- In on P's site near the interface of Al2O3 on In-terminated InP(001), 7.8 Å into the InP from interface 2, the lower cation-terminated (001) face of InP against Al2O3, at a site bonded to 4 In: r²SCAN (remark: one site in one model; the same calculation in HSE06 missed its lab check) transition level above valence band of InP (+2/+1) 0.17 eV, transition level above valence band of InP (+1/0) 0.36 eV, transition level above valence band of InP (0/-1) 0.70 eV